Calculations on Au on the Ga site in Ga$_{3}$AlP$_{4}$ in No. 215 (an ordered alloy) with r²SCAN (remark: this charge state isn't settled) yield a nearest-neighbour Au–P distance, charge state +1 of 2.43 Å, a gold displacement from the lattice site in the +1 charge state of 0.01 Å, a nearest-neighbour Au–P distance, charge state 0 of 2.39 Å and a gold displacement from the lattice site in the 0 charge state of 0.15 Å.

With HSE06, we obtain for Au on the Ga site in GaAl$_{3}$P$_{4}$ in No. 215 (an ordered alloy) a nearest-neighbour Au–P distance, charge state 0 of 2.40 Å and a gold displacement from the lattice site in the 0 charge state of 0.14 Å.